Calculated properties

Task: estimate the r2SCAN result for PdSi3Sr (I4mm, No. 107).
Answer: colour CIELAB (L*) 73, colour CIELAB (a*) 2, colour CIELAB (b*) -3 and colour CIELAB (C*) 4

Task: estimate the r2SCAN result for Ho5S7 (C2/m).
Answer: colour CIELAB (L*) 46, colour CIELAB (a*) 1, colour CIELAB (b*) -9 and colour CIELAB (C*) 9

Q: What does r²SCAN+rVV10 give for Ba3Bi2O (Cmcm)?
A: The colour CIELAB (L*) is 58, the colour CIELAB (a*) is 5, the colour CIELAB (b*) is -3 and the colour CIELAB (C*) is 6.

Q: What does r2SCAN give for H8Rh3 (Pm-3m, No. 221)?
A: The colour CIELAB (L*) is 76, the colour CIELAB (a*) is 0.00, the colour CIELAB (b*) is 7 and the colour CIELAB (C*) is 7.

Q: What does r²SCAN+rVV10 give for Eu3NPb (Pm-3m, No. 221)?
A: The colour CIELAB (L*) is 69, the colour CIELAB (a*) is 2, the colour CIELAB (b*) is -2 and the colour CIELAB (C*) is 2.

Q: What does r2SCAN give for Au2Sc2Zr (P4/mbm, No. 127)?
A: The colour CIELAB (L*) is 80, the colour CIELAB (a*) is -3, the colour CIELAB (b*) is 15 and the colour CIELAB (C*) is 15.

Task: estimate the r2SCAN result for Ca3Ge2In3Zn (P-62m, No. 189).
Answer: colour CIELAB (L*) 83, colour CIELAB (a*) -1, colour CIELAB (b*) 2 and colour CIELAB (C*) 2

Task: estimate the r²SCAN+rVV10 result for Bi2Ga2Rb (I4/mmm, No. 139).
Answer: colour CIELAB (L*) 71, colour CIELAB (a*) 2, colour CIELAB (b*) -1 and colour CIELAB (C*) 3

Q: What does r2SCAN give for Ge4La2Pt3Ti (P-4m2, No. 115)?
A: The colour CIELAB (L*) is 77, the colour CIELAB (a*) is 0.00, the colour CIELAB (b*) is 7 and the colour CIELAB (C*) is 7.

Task: estimate the r²SCAN+rVV10 result for NiPtTe4 (P2/m).
Answer: colour CIELAB (L*) 85, colour CIELAB (a*) 0.00, colour CIELAB (b*) 5 and colour CIELAB (C*) 5

Task: estimate the r²SCAN+rVV10 result for AsAuTe (Cm, No. 8).
Answer: colour CIELAB (L*) 80, colour CIELAB (a*) 3, colour CIELAB (b*) 1 and colour CIELAB (C*) 3

Q: What does r2SCAN give for AgSc5Zn4 (P4/mmm, No. 123)?
A: The colour CIELAB (L*) is 74, the colour CIELAB (a*) is 1, the colour CIELAB (b*) is 2 and the colour CIELAB (C*) is 2.